DFT results

Q: What does rev-vdW-DF2 give for Bi$_{2}$InTeSe$_{3}$Cl (Cm, monoclinic) (remark: doubtful: it includes the strain energy of another functional's geometry)?
A: The energy of mixing ΔE$_{mix}$ (reference states: Bi$_{2}$InSe$_{4}$Cl and Bi$_{2}$InTe$_{4}$Cl, both in space group C2/m) is -0.914 meV per atom.

Task: estimate the PET-MAD-S 1.6 (machine-learned potential) result for Bi$_{2}$InTe$_{2}$Se$_{2}$Cl (Cm, monoclinic) (remark: doubtful: the cell and its end members may not have kept one structure).
Answer: energy of mixing ΔE$_{mix}$ (reference states: Bi$_{2}$InSe$_{4}$Cl and Bi$_{2}$InTe$_{4}$Cl, both in space group C2/m) 20.40 meV per atom